Simulation summary

Crystal; Method; Remark; Formation energy [eV]
three-coordinate oxygen vacancy neighboring scandium and lanthanum in the polar HfO₂ polymorph at a relative chemical potential Δμ(O) of −2 eV; VASP (PBEsol, Makov-Payne); Fermi level 2 eV below the conduction edge; 2.35